r²SCAN gives orthorhombic La2SnO2Se3 (Pnma, #62) a minimum lanthanum–oxygen bond distance d_min of 2.42 Å and a minimum tin–selenium bond distance d_min of 2.50 Å.
r²SCAN gives EuMnOS (P63mc) a minimum manganese–oxygen bond distance d_min of 1.93 Å, a minimum europium–oxygen bond distance d_min of 2.38 Å and a minimum manganese–sulfur bond distance d_min of 2.42 Å.
r2SCAN+rVV10 gives triclinic Fr2Hg3Sn2S8 (P-1, #2) a minimum mercury–sulfur bond distance d_min of 2.35 Å, a minimum tin–sulfur bond distance d_min of 2.39 Å and a minimum francium–sulfur bond distance d_min of 3.62 Å.
r²SCAN predicts that trigonal AgMoSbO6 (P-31c, #163) has a minimum molybdenum–oxygen bond distance d_min of 1.93 Å, a minimum antimony–oxygen bond distance d_min of 1.99 Å and a minimum silver–oxygen bond distance d_min of 2.46 Å.